Crystal; Space group; System; Theory; Remark; Result; lab value
ZrTiS2Se2; P2/m; sheet, 2 layers; r²SCAN+rVV10; -; valence band maximum below the vacuum level 5.8 eV; -
pyrochlore La₂Sn₂O₇; -; Br_O (next to 4 La), 1 in 28; HSE06; -; "computed largest energy gap near the Fermi level 3.717 eV; computed occupied-unoccupied gap 0.000 eV"; undoped La2Sn2O7 (pyrochlore, Fd-3m): band gap = 4.3 eV
Ti₄Co₃; P6₃/m; -; SevenNet-0 (machine-learned potential); -; "C44 25.99 GPa; Poisson's ratio (Voigt–Reuss–Hill average) 0.417; longitudinal sound speed in the polycrystalline material 4.930 km s⁻¹; isotropic aggregate VS 1.857 km s⁻¹; Debye characteristic temperature from elastic data 261.4 K"; -
RuFeIrSi; F4̄3m; -; PET-OMat-S (machine-learned potential); -; softest optical mode frequency at q = 0 (negative if unstable) 173.1 1/cm; -
CsK₂Sb(110) surface; Fm3̄m; 12.1 Å film; SCAN+rVV10; doubtful: it includes the strain energy of another functional's geometry; surface energy γ 0.4 J/m^2; -
Mg₄PtCu(100) surface; I422; 9.6 Å film; HSE06; -; workfunction 3.3 eV; -
Fe₂Pt(001) surface; I4₁/amd; 5.6 Å film; MEAM (force field); -; surface energy γ 2.8 J/m^2; -
Rb2CuAuBr6; I4/mmm; -; r2SCAN; -; electron effective mass m* 0.25 m0; -
Y6AsBi2Sb3; C2; -; PBEsol; -; atomic volume 28 Å3/atom; -
Rb2TiBrI5; I4mm; neutral Ti vacancy, 36-atom cell; HSE06; doubtful: the cell's symmetry or starting geometry may have kept it from a lower structure; "average outward displacement of the defect's nearest neighbors -0.176 Å; greatest distance moved by any host atom 2.011 Å"; -
Ba₂Bi₂Se₅; P3̄m1; neutral Bi_Se (next to 6 Ba), 36-atom cell; r2SCAN; doubtful: differences from other cells or methods may come from unequal k-meshes, smearings or other settings; highest spin moment of any atom 0.316 μB; -
ZrNbNO₃; P2₁; -; PBEsol; -; softest optical mode frequency at q = 0 (negative if unstable) 131.9 1/cm; -